Computed values

| Compound | Space group | System | Theory | Remark | Shortest In-P bond length at the dislocation core [Å] | Largest In–P bond distance in the core region [Å] | d(P-P) at the dislocation core [Å] | d(In-In) at the dislocation core [Å] |
|---|---|---|---|---|---|---|---|---|
| cubic indium(III) phosphide | F-43m, No. 216 | full screw dislocation, b = 1/2⟨110⟩, line direction ⟨110⟩, lowest-energy core found, periodic dislocation dipole, core separation 20 Å | DFT (r2SCAN) | not checked against measurements | 2.51 | 2.68 | 2.24 | 2.81 |